Computed values

crystal & case & method & remark & shortest N–C bond [Å] & largest bonded N–C distance [Å] & bond length d(N-Si) [Å] & d(N–Si_surf) [Å] & perpendicular height above the outermost heavy atom of the adsorbate-free substrate [Å] \\
\hline
amorphous SiO2 after drying, with 1.4 free OH/nm² and exposed, strained Si centers & N atom (bonded to 2 C and Si, and to Si of the surface) of intact adsorbed trimethyl(pyrrolidino)silane, surface concentration Γ = 0.69 nm⁻² & r²SCAN+rVV10 & one small patch, and a learned potential made the glass; the surface is metastable, as it has a lower form & 1.52 & 1.53 & 1.86 & 1.96 & 0.4 \\